Simulation summary

Calculations on a neutral Zr vacancy (site 2 of 3) in C8 Mo1 Nb1 Zr6 (space group C2/m, #12) (48-atom cell, from the pure elements) with r²SCAN yield a formation enthalpy of 9.12 eV. Calculations on Se at the F position in Au1 F4 Sr1 (space group I4/mcm, #140) (1 in 16) with r²SCAN yield a unit cell dimension a of 5.986 Å, a c lattice constant of 11.15 Å, an average distance from the dopant atom to the nearest neighboring atom of 2.379 Å and a volume change per atom of 4.389 %.